| Crystal | Space group | Case | Functional | Remark | Result | experiment |
|---|---|---|---|---|---|---|
| Pb2SnTiO6 | Fm-3m | - | PBEsol+U | - | calculated direct gap Eg,dir 2.368 eV | - |
| Cu2CaO2 | I4_1/amd | - | DFT-PBE | - | average volume per atom 13.6 Å³/atom | - |
| SiGe2N4 | P2_1/m | - | DFT-PBEsol | - | a 7.879 Å; lattice parameter b 3.022 Å; lattice parameter c 7.911 Å; mass per unit volume 4.650 g/cm3; average nearest-neighbor distance 1.777 Å; interaxial angle β in the conventional cell 119.6 deg | - |
| ordered W0.5Mo0.5 | P4/mmm | - | DFT-PBE | - | average volume per atom 15.9 Å³/atom | - |
| WS3 | Pm-3m | (111)-plane biaxial strain: -1.2% | DFT-PBEsol | - | average volume per atom 24.8 Å³/atom | - |
| ordered Ta0.5Nb1.5Se3 | Pm | (001)-plane biaxial strain: +2% | PET-OMat-S (machine-learned potential) | - | strain energy 4.655 meV atom⁻¹; average of the two in-plane principal stresses (tension taken as positive) 1.683 GPa | - |
| Cs2AuInCl6 | Pmn2_1 | at 4 gigapascals | DFT-PBE | - | a 4.000 Å; lattice parameter b 8.973 Å; lattice parameter c 15.10 Å; mass per unit volume 4.844 g/cm3; average nearest-neighbor distance 2.636 Å | - |
| Ca2In2O5 | I4/mmm | - | SevenNet-l3i5 (machine-learned potential) | - | average volume per atom 15.7 Å³/atom | - |
| ordered Sn2.5Ge0.5C2 | R3m | - | DFT (LDA) | - | near-Fermi-level density of states (DOS, window half-width ≈ 0.2 eV) 0.348 states/eV per atom | - |
| NaLiB2Br8 | Amm2 | - | PET-MAD-S 1.6 (machine-learned potential) | - | ΔEf -1.07 eV atom⁻¹ | - |
| Ga5AlN6 | P3m1 | (10-10)-plane biaxial strain: -2.4% | GFN1-xTB (tight binding) | - | strain energy 9.486 meV atom⁻¹; average of the two in-plane principal stresses (tension taken as positive) -5.048 GPa | - |
| LaRhSn3 | I4mm | - | DFT (r2SCAN) | - | near-Fermi-level density of states (DOS, window half-width ≈ 0.2 eV) 0.340 states/eV per atom | - |
| CoPd3Si4 | P4mm | - | DFT-PBE | - | average volume per atom 13.7 Å³/atom | - |
| Hf2GeSiTe2 | P-4m2 | - | DFT-PBEsol | - | average volume per atom 21.1 Å³/atom | - |
| ordered InTe0.25S0.75 | - | 2D form, +1% in-plane biaxial strain | DFT-PBE | - | strain energy 1.079 meV atom⁻¹; average in-plane stress σ2D (+ tensile, − compressive) 0.314 N/m | - |
| TaMoS3Se | P3m1 | (0001)-plane biaxial strain: +1% | PBE+D3(BJ) | - | near-Fermi-level density of states (DOS, window half-width ≈ 0.2 eV) 0.418 states/eV per atom; strain energy 2.672 meV atom⁻¹; average of the two in-plane principal stresses (tension taken as positive) 2.464 GPa | - |
| FeTi2As2O10 | P2_1/c | - | DFT (r2SCAN) | - | total magnetic moment per atom 0.27 μB per atom | - |
| CoAuSi2 | Pmn21 | - | MACE-MPA-0 (machine-learned potential) | - | B0 157 GPa | - |
| Cd4Zn4STe7 | Cm | +2% biaxial strain in the (100) plane | PW91 | - | calculated direct gap Eg,dir 0.555 eV | - |
| Li2PNO2 | Cmc2_1 | (010)-plane biaxial strain: +3% | HSE06@PBE | - | calculated direct gap Eg,dir 7.103 eV | - |
| Al3PAs2 | Cmc2_1 | +3% [010] uniaxial strain | PBEsol+D3 | - | conduction-band effective mass 0.31 m0 | - |
| 10H-SiC | P3m1 | +2% uniaxial strain along [0001], other dimensions held | DFT-PBEsol | - | average nearest-neighbor distance 1.892 Å; minimum first-shell distance around Si 1.891 Å; longest Si–neighbour distance in the first coordination sphere 1.923 Å | - |
| LuYAl2O6 | P4/mmm | at 4 gigapascals | DFT-PBEsol | - | conduction-band effective mass 0.44 m0 | - |
| ordered Sn0.375Ge0.625 | Pm | (001)-plane biaxial strain: +1% | GFN1-xTB (tight binding) | - | strain energy 1.460 meV atom⁻¹; average of the two in-plane principal stresses (tension taken as positive) 0.852 GPa | - |
| PtNi3Si8 | P4/mmm | - | revTPSS | - | calculated bandgap 0.00 eV | - |
| AgGaSSe | Pc | 50% unlike-species pairs, P1 ordering | PET-OMAD-S (machine-learned potential) | - | average volume per atom 22.6 Å³/atom | - |
| ordered AlP0.25As0.75 | Pmm2 | +2.25% biaxial strain in (001), no Poisson relaxation | RPBE | doubtful | conduction-band effective mass 0.23 m0 | - |
| Cu2SbBi | P-6m2 | - | PET-OMat-S (machine-learned potential) | - | shear modulus (VRH average) 21.42 GPa; polycrystalline Young's modulus (Hill) 58.49 GPa; elastic constant C11 99.01 GPa; elastic constant C12 64.00 GPa; elastic constant C13 56.76 GPa; elastic constant C33 97.68 GPa | - |
| In2O3 | C2/m | - | DFT (LDA) | doubtful: it includes the strain energy of another functional's geometry | ΔEf -1.86 eV atom⁻¹ | In2O3 (Ia-3): formation enthalpy -221.5 kcal/mol, or -1.921 eV/atom (298 K) |
| Hf3NbFe8 | P3m1 | - | DFT-PBE | - | average volume per atom 13.9 Å³/atom | - |
| Li2SnWTe6 | R3 | - | DFT-PBE | - | ΔEf -0.21 eV atom⁻¹ | - |
| ordered Ge0.25Si0.75O2 | C2/m | - | r²SCAN+D3(BJ) | - | conduction-band effective mass 0.43 m0 | - |